Computed values

transition-state theory on optB88-vdW//r²SCAN+rVV10 predicts that the reaction Mo(CO)6 → Mo(CO)5* + CO* at a full inhibitor layer of N,N-dimethylaniline (bound by PhNMe2 → C8H10N* + ½ H2; 2.0 per nm²) on clean Mo(110) (supercell area 1.54 nm², p_gas = 10 Pa) (remark: not checked against measurements; from a constrained structure, not a true saddle; other bonds change too; with estimated vibrations) has a log10 of net reaction events per site per second at 150 °C, disregarding competing reactions of -2.3, a log10 of net reaction events per site per second at 250 °C, disregarding competing reactions of -2.6 and a log10 of net reaction events per site per second at 350 °C, disregarding competing reactions of -2.7. transition-state theory on optB88-vdW//r²SCAN+rVV10 predicts that the reaction Mo(CO)6 → Mo(CO)5* + CO at a full inhibitor layer of (dimethylamino)dimethyl(octyl)silane (bound by SiMe2(nOct)(NMe2) + H* → SiC10H23* + C2H7N; 2.8 per nm²), less one molecule per cell, on a-SiO₂ (4.1 OH/nm²) (supercell area 1.45 nm², p_gas = 10 Pa) (remark: not checked against measurements; one patch of a glass that a learned potential made; the reference layer relaxed to a lower form; the slab has a lower form; with estimated vibrations) has a log10 of net reaction events per site per second at 150 °C, disregarding competing reactions of -10.9, a log10 of net reaction events per site per second at 250 °C, disregarding competing reactions of -8.9 and a log10 of net reaction events per site per second at 350 °C, disregarding competing reactions of -7.6.